## Sr₂SnTcO₆ [P2₁/c, no. 14]
HSE06 results
largest local moment: 1.66 μ_B
saturation magnetisation μ_0M_s: 0.00 T
energy of the lowest non-ferromagnetic order relative to the ferromagnetic state: -180 meV per magnetic atom